LDA gives intermetallic NiCu2 in I4/mmm, tetragonal (ε_biax = +1.6% in the (001) plane) a mean Fermi velocity of 4.824 10⁵ m/s, an energy relative to the unstrained cell of 2.215 meV/atom and a mean in-plane stress, positive in tension of 2.055 GPa.